Simulation summary

rev-vdW-DF2//r2SCAN+rVV10 run on H-terminated AlN(0001), reaction Mg(C5H5)2(g) + H* → MgC5H5* + C5H6(g) (exchange with a surface group; the molecule's C atom bonds to the surface group's H atom, and the rest of the molecule stays on the surface) at a surface Al atom, H on three top atoms in four, 1.00 nm² cell (remark: not checked against measurements; other bonds change too) finished: maximum uphill energy along the full pathway through desorption, from any state to any later one = 3.34 eV
B3LYP-D4/C-PCM run on second transition state in the aqueous cleavage of the Si-O bond of Si(OSiH3)2(CH3)-OSiH3 (a cluster model of a low-k organosilicate) by F⁻ with NH4⁺, 3 further explicit waters, etchant at 1 mol/L, its parts already together, associative path; at this point: Si-O breaks finished: silicon–oxygen separation along the bond to the leaving group = 2.432 Å, absolute value of the imaginary frequency = 124 cm^-1
rev-vdW-DF2 run on dimethylaluminum chloride on clean IrO₂(110), coverage 0.83 per nm², intact (remark: the same calculation in r2SCAN+rVV10 missed its lab check; the thin slab distorts; at best metastable, as a reacted form is lower in r2SCAN+rVV10) finished: adsorption energy relative to ½ [AlMe2Cl]2 = -2.45 eV
r2SCAN meta-GGA run on o-phase Hf₀.₅Zr₀.₅O₂ MIM stack (TiN(111) electrodes, O excess of 5.6 atoms nm⁻²), added F atom (bonded to 2 Hf at 2.13 to 2.17 Å and 1 Ti at 2.20 Å; 2.0 Å into the orthorhombic Hf0.5Zr0.5O2 from the electrode's outer plane that the polarization points towards) at F on O's site (2.0 Å into the orthorhombic Hf0.5Zr0.5O2 from the electrode's outer plane that the polarization points towards) in a stack (remark: one small model of the interface; the oxide has a head-to-head domain wall) finished: Bader partial charge q of fluorine (ground state) = -0.85 e, core-hole-induced increase in on-site electron occupation for bands within about 1 eV of E_F = -0.01
scalar-relativistic MP2 run on neutral Se atom interacting with a neutral Rb atom in vacuum, lowest electronic state found, head-on collision, by centre-of-mass energy (remark: not checked against measurements) finished: minimum approach distance at an energy of 1000 eV = 0.619 Å, minimum approach distance at an energy of 3000 eV = 0.4347 Å
r2SCAN+rVV10 run on H-covered Si(111), reaction SiHCl3(g) + H* → SiHCl2* + HCl(g) (exchange with a surface group; the two bonds swap partners) at a surface Si atom, 1.15 nm² cell (remark: not checked against measurements) finished: energy barrier relative to the adsorbed reactants = 2.19 eV, barrier height measured from the separated reactants = 1.95 eV, reverse barrier from the adsorbed products = 1.53 eV, maximum rise in energy from any state to a later one on the full reaction and desorption profile = 2.19 eV
r2SCAN meta-GGA run on 4H-SiC (space group No. 186), C–C defect pair (Cᵢ–Cᵢ), 4H polytype, charge +2, on the C site with 4 Si at 1.88 to 1.90 Å and the C site with 4 Si at 1.89 Å (remark: such values missed their lab check) finished: C 1s core-electron binding energy shift ΔCEBE referenced to defect-free bulk (initial-state model, mean of 2 atoms at a distance of 0.6 Å from the defect centre) = 2.76 eV, initial-state ΔE_B(C 1s), defective minus perfect crystal, for a single atom 1.9 Å from the defect centre (lower signed value of 2 site types there) = 1.57 eV, C 1s BE(defective) − BE(pristine), initial state only, single atom, higher-valued of 2 kinds of site at 1.9 Å from the defect centre = 1.66 eV, C 1s core-electron binding energy shift ΔCEBE referenced to defect-free bulk (initial-state model, mean of 2 atoms at a distance of 2.7 Å from the defect centre) = 0.94 eV, C 1s core-electron binding energy shift ΔCEBE referenced to defect-free bulk (initial-state model, mean of 2 atoms at a distance of 2.9 Å from the defect centre) = 1.04 eV, ΔE_B(C 1s) w.r.t. perfect bulk (initial-state approx., 1 atom, 3.4 Å from defect center) = 0.88 eV
LAK on r2SCAN geometries run on amorphous InGaZnO4, O atom (bonded to 3 In and 1 Ga; 3.18 Å from the defect) at interstitial H (charge -1; as a hydroxyl; nearest metals Zn at 2.5 Å, Zn at 2.6 Å, In at 2.6 Å, In at 2.8 Å and Ga at 2.9 Å) (remark: such values missed their lab check; a learned potential made the glass; metals trap two of the electrons, and in HSE06 such forms are almost never as stable as charge +1; includes a lasting rearrangement of the glass; the sign means little, as η is near 1) finished: ¹⁷O quadrupolar coupling constant C_Q = 2.10 MHz